DFT results

According to PBEsol on r²SCAN geometries, an extra Li atom in porous organosilicate glass (SiCOH) with two methyl groups to three Si (charge state q = 0, arithmetic mean over cells) (remark: not checked against measurements; the glass is a bond-switching model) has a migration energy barrier to a distance of 10 Å, referenced to the lowest site of 0.40 eV.
According to DFT-r2SCAN, an excess Cu atom in non-crystalline CaMgSi$_2$O$_6$ (charge state q = +1, arithmetic mean over cells) (remark: not checked against measurements; a learned potential made the glass) has a migration energy barrier to a distance of 10 Å, referenced to the lowest site of 1.50 eV.
At the HSE06 on r²SCAN geometries level, amorphous silicon oxycarbide with 9% C and without H, containing one interstitial Ru atom (charge state q = 0, arithmetic mean over cells) (remark: not checked against measurements; the glass is a bond-switching model; an electronic state is unsure; a saddle is unconfirmed) shows a migration energy barrier to a distance of 10 Å, referenced to the lowest site of 2.98 eV.
At the r²SCAN+rVV10 on r²SCAN geometries level, antimony interstitial in methylated silica glass (SiCOH) with two methyls per three silicon atoms (charge state q = 0, arithmetic mean over cells) (remark: not checked against measurements; the glass is a bond-switching model) shows a migration energy barrier to a distance of 10 Å, referenced to the lowest site of 2.04 eV.
According to DD-PBE0 on r²SCAN geometries, an excess Al atom in non-crystalline SrTiO$_3$ (charge state q = +3, arithmetic mean over cells) (remark: not checked against measurements; a learned potential made the glass; a lower path may be missing) has a migration energy barrier to a distance of 10 Å, referenced to the lowest site of 2.81 eV.
At the DD-PBE0 on r²SCAN geometries level, an extra K atom in hydrogenated amorphous silicon nitride (SiN:H) with 20% H (charge 0, mean over cells) (remark: not checked against measurements; the glass is a bond-switching model; charge or spin leaves the guest in some cells; a lower path may be missing; the guest binds to a flaw of the glass in some cells) shows a migration energy barrier to a distance of 10 Å, referenced to the lowest site of 2.11 eV.
According to DD-PBE0 on r²SCAN geometries, an excess Cu atom in non-crystalline SnO$_2$ (charge state q = +2, arithmetic mean over cells) (remark: not checked against measurements; a learned potential made the glass) has a migration energy barrier to a distance of 10 Å, referenced to the lowest site of 2.55 eV.
According to HSE06 on r²SCAN geometries, an excess Zn atom in non-crystalline LaAlO$_3$ (charge state q = +2, arithmetic mean over cells) (remark: not checked against measurements; a learned potential made the glass; a lower path may be missing) has a migration energy barrier to a distance of 10 Å, referenced to the lowest site of 2.44 eV.
According to DD-PBE0 on r²SCAN geometries, an extra Na atom in amorphous SiOₓ with x = 1.75 (charge +1, mean over cells) (remark: not checked against measurements; the glass is a bond-switching model) has a migration energy barrier to a distance of 10 Å, referenced to the lowest site of 0.64 eV.
At the HSE06 on r²SCAN geometries level, an extra Rh atom in amorphous InGaZnO4 (charge +2, mean over cells) (remark: not checked against measurements; a learned potential made the glass; charge or spin leaves the guest in some cells; an electronic state is unsure; a lower path may be missing) shows a migration energy barrier to a distance of 10 Å, referenced to the lowest site of 2.96 eV.
At the r²SCAN+rVV10 on r²SCAN geometries level, an additional K atom in organosilicate glass (SiCOH) with a 25% fraction of CH$_2$ bridging groups (charge state q = +1, arithmetic mean over cells) (remark: not checked against measurements; the glass is a bond-switching model) shows a migration energy barrier to a distance of 10 Å, referenced to the lowest site of 0.99 eV.
At the DD-PBE0 on r²SCAN geometries level, an excess Mo atom in non-crystalline Al$_2$O$_3$ (charge state q = +3, arithmetic mean over cells) (remark: not checked against measurements; a learned potential made the glass; a lower path may be missing) shows a migration energy barrier to a distance of 10 Å, referenced to the lowest site of 4.94 eV.
According to HSE06 on r²SCAN geometries, an excess Tl atom in non-crystalline Si$_3$N$_4$ (charge state q = +1, arithmetic mean over cells) (remark: not checked against measurements; a learned potential made the glass; the guest binds to a flaw of the glass in some cells; a lower path may be missing) has a migration energy barrier to a distance of 10 Å, referenced to the lowest site of 6.15 eV.
At the r²SCAN+rVV10 on r²SCAN geometries level, an excess Rh atom in non-crystalline SiO$_2$ (charge state q = 0, arithmetic mean over cells) (remark: not checked against measurements; a learned potential made the glass) shows a migration energy barrier to a distance of 10 Å, referenced to the lowest site of 1.17 eV.
According to PBEsol on r²SCAN geometries, one excess In atom in amorphous Si-rich silicon nitride (SiN) hydrogenated to 13 at.% H (charge state q = +1, arithmetic mean over cells) (remark: not checked against measurements; the glass is a bond-switching model; a lower path may be missing) has a migration energy barrier to a distance of 10 Å, referenced to the lowest site of 2.94 eV.
According to r²SCAN+rVV10 on r²SCAN geometries, an extra Al atom in amorphous Si2N2O (charge 0, mean over cells) (remark: not checked against measurements; a learned potential made the glass; a saddle is unconfirmed; a lower path may be missing; charge or spin leaves the guest in some cells; the guest binds to a flaw of the glass in some cells) has a migration energy barrier to a distance of 10 Å, referenced to the lowest site of 4.47 eV.
At the DFT-r2SCAN level, an extra Cu atom in fluorosilicate glass (SiOF) with 7% F (charge +1, mean over cells) (remark: not checked against measurements; the glass is a bond-switching model) shows a migration energy barrier to a distance of 10 Å, referenced to the lowest site of 0.63 eV.
According to DD-PBE0 on r²SCAN geometries, an interstitial Co solute atom in hydrogenated amorphous silicon carbonitride SiCN:H (39% H) (charge state q = +1, arithmetic mean over cells) (remark: not checked against measurements; the glass is a bond-switching model) has a migration energy barrier to a distance of 10 Å, referenced to the lowest site of 1.60 eV.
According to PBEsol on r²SCAN geometries, an excess K atom in non-crystalline TiSi$_2$O$_6$ (charge state q = +1, arithmetic mean over cells) (remark: not checked against measurements; a learned potential made the glass) has a migration energy barrier to a distance of 10 Å, referenced to the lowest site of 1.21 eV.
At the DD-PBE0 on r²SCAN geometries level, an interstitial Y solute atom in hydrogen-containing amorphous silicon nitride (SiN:H, 20% H) (charge state q = +1, arithmetic mean over cells) (remark: not checked against measurements; the glass is a bond-switching model; a lower path may be missing) shows a migration energy barrier to a distance of 10 Å, referenced to the lowest site of 4.05 eV.
According to r²SCAN+rVV10 on r²SCAN geometries, an additional Ca atom in organosilicate glass (SiCOH) with a 25% fraction of CH$_2$ bridging groups (charge state q = +2, arithmetic mean over cells) (remark: not checked against measurements; the glass is a bond-switching model) has a migration energy barrier to a distance of 10 Å, referenced to the lowest site of 1.55 eV.
According to DD-PBE0 on r²SCAN geometries, an excess K atom in non-crystalline Si$_3$N$_4$ (charge state q = +1, arithmetic mean over cells) (remark: not checked against measurements; a learned potential made the glass; a saddle is unconfirmed; the guest binds to a flaw of the glass in some cells; a lower path may be missing) has a migration energy barrier to a distance of 10 Å, referenced to the lowest site of 5.42 eV.
According to DD-PBE0 on r²SCAN geometries, an excess Cs atom in non-crystalline Al$_2$O$_3$ (charge state q = +1, arithmetic mean over cells) (remark: not checked against measurements; a learned potential made the glass; a lower path may be missing) has a migration energy barrier to a distance of 10 Å, referenced to the lowest site of 5.70 eV.
At the r²SCAN+rVV10 on r²SCAN geometries level, an extra Ru atom in amorphous InGaZnO4 (charge +4, mean over cells) (remark: not checked against measurements; a learned potential made the glass; a lower path may be missing) shows a migration energy barrier to a distance of 10 Å, referenced to the lowest site of 4.66 eV.
At the DFT-r2SCAN level, an extra Na atom in amorphous SiO2 of ordinary density, built by bond switching (charge 0, mean over cells) (remark: not checked against measurements; the glass is a bond-switching model; charge or spin leaves the guest in some cells) shows a migration energy barrier to a distance of 10 Å, referenced to the lowest site of 0.31 eV.
At the r²SCAN+rVV10 on r²SCAN geometries level, an extra Na atom in amorphous Si4O5N2 (charge 0, mean over cells) (remark: not checked against measurements; a learned potential made the glass; charge or spin leaves the guest in some cells) shows a migration energy barrier to a distance of 10 Å, referenced to the lowest site of 1.40 eV.
According to r²SCAN+rVV10 on r²SCAN geometries, an excess Ba atom in non-crystalline InGaZnO$_4$ (charge state q = +2, arithmetic mean over cells) (remark: not checked against measurements; a learned potential made the glass; a lower path may be missing) has a migration energy barrier to a distance of 10 Å, referenced to the lowest site of 4.29 eV.
According to r²SCAN+rVV10 on r²SCAN geometries, an excess Co atom in non-crystalline GeSe$_2$ (charge state q = 0, arithmetic mean over cells) (remark: not checked against measurements; a learned potential made the glass; charge or spin leaves the guest in some cells; the guest binds to a flaw of the glass in some cells; an electronic state is unsure) has a migration energy barrier to a distance of 10 Å, referenced to the lowest site of 1.68 eV.
At the DFT-r2SCAN level, an excess Cu atom in non-crystalline TiO$_2$ (charge state q = +2, arithmetic mean over cells) (remark: not checked against measurements; a learned potential made the glass; a lower path may be missing) shows a migration energy barrier to a distance of 10 Å, referenced to the lowest site of 1.96 eV.
According to DD-PBE0 on r²SCAN geometries, an extra Al atom in phosphosilicate glass with one P to eight Si (charge 0, mean over cells) (remark: not checked against measurements; the glass is a bond-switching model; a saddle is unconfirmed; charge or spin leaves the guest in some cells; a lower path may be missing) has a migration energy barrier to a distance of 10 Å, referenced to the lowest site of 6.52 eV.
According to DFT-r2SCAN, an excess Cu atom in non-crystalline Al$_2$SiO$_5$ (charge state q = +1, arithmetic mean over cells) (remark: not checked against measurements; a learned potential made the glass) has a migration energy barrier to a distance of 10 Å, referenced to the lowest site of 1.40 eV.
According to PBEsol on r²SCAN geometries, an excess Ru atom in non-crystalline HfSiO$_4$ (charge state q = 0, arithmetic mean over cells) (remark: not checked against measurements; a learned potential made the glass; an electronic state is unsure) has a migration energy barrier to a distance of 10 Å, referenced to the lowest site of 1.83 eV.